AlBiTeO6 [No. 149], (0001) face | r2SCAN | IP 5.5 eV